Simulation summary

| formula | symmetry | system | expt. | method | remark | result |
|---|---|---|---|---|---|---|
| hexagonal VNbN2 | No. 187 | +3% biaxial (11-20) strain at constant perpendicular cell length | - | DFT-PBEsol | - | electronic density of states at the Fermi level N(EF) 0.318 states/eV per atom; average electron speed at the Fermi level 2.904 10⁵ m/s |
| tetragonal HfVO4 | No. 113 | - | - | SevenNet-l3i5 (machine-learned potential) | - | c44 75.72 GPa; Poisson's ratio νH in the Hill approximation 0.324; polycrystalline longitudinal sound velocity 6.723 km/s; isotropic aggregate VS 3.433 km/s; Debye characteristic temperature from elastic data 507.5 K |
| orthorhombic Bi2Se3 | No. 62 | +2% biaxial (100) strain at constant perpendicular cell length | - | PBE+D3(BJ) | - | total energy per atom referenced to zero strain 6.337 meV per atom; average in-plane stress (tensile positive) 1.786 GPa |
| tetragonal Fe9CoPd2 | No. 123 | - | - | DFT (r2SCAN) | - | net spin moment 2.31 μB per atom |
| MgTiO3 | Pm-3m | - | MgTiO3 (geikielite, R-3): band gap = 3.7 eV | DFT (r2SCAN) | - | theoretical direct band gap 3.087 eV |
| trigonal ordered WS0.25Se1.75 | No. 156 | biaxially strained by -2.4% in the (0001) plane | - | DFT-PBE | - | effective mass of electrons 0.43 m_0 |
| monoclinic AlB2N2P | No. 8 | - | - | DFT (r2SCAN) | - | effective mass of electrons 0.63 m_0 |
| cubic ordered Zn0.5Cd0.5Al2O4 | No. 216 | - | - | DFT-PBE | - | volume per atom 10.3 Å3/atom |
| orthorhombic LaPb2TaO6 | No. 38 | - | - | DFT-PBE | without LO-TO splitting | ω_max(Γ) 810 cm-1 |
| triclinic Cs2RbCoF6 | No. 2 | - | - | PBE+U | - | net spin moment 0.40 μB per atom |
| Al4Te2SeS | P31m | - | - | HSE06@PBE | - | theoretical electronic band gap 1.48 eV |
| trigonal Cd4Hg2S3Se3 | No. 156 | - | - | DFT-PBEsol | - | ρ_calc 6.154 g/cm^3; ⟨dNN⟩ 2.564 Å; a 4.224 Å; c-axis length 20.68 Å; mean distance between the mercury site and the 4 closest atoms 2.614 Å |